Calculations on (10-10) cleavage through a layer of substitutional Ca on Al sites in AlN (space group P6₃mc, #186) (wurtzite-type, 1 Ca per 4 planar primitive cells (1.62 at./nm²), electrically neutral cell, fracture through the 1.79 Å gap between atomic planes, Al and N in the outermost layer of each face) with DFT (r2SCAN) (remark: not checked against measurements; may depend on the slab's thickness) yield a change in relaxed cleavage energy per calcium atom (energy of segregation from the crystal to the cleaved surface, negative means embrittlement) of -3.60 eV, a change in relaxed work of separation ΔW_sep/W_sep,0 relative to the pure crystal of -19.3 % and a relaxed W_sep (total for the two surfaces) of 3.91 J/m².